Simulation summary

m-HfO₂, pair made of a F substitutional on O and a S substitutional on O, charge 0, spin 1/2, on the O site with 3 Hf at a mean 2.08 Å and the O site with 3 Hf at a mean 2.08 Å, about C1 symmetry, nucleus: O with 4 Hf at 2.12 to 2.28 Å, 2.14 Å from the atom with the most spin | r²SCAN on HSE06 geometries (remark: this charge is never the stable one) | quadrupolar coupling constant χ of oxygen-17: -0.40 MHz | spin-up minus spin-down electron count in the atom's Voronoi cell: 0.078 electrons